First-principles data

At the r2SCAN+D4 level, PCl4 (space group Cm, #8) shows a calculated lowest direct bandgap of 2.76 eV.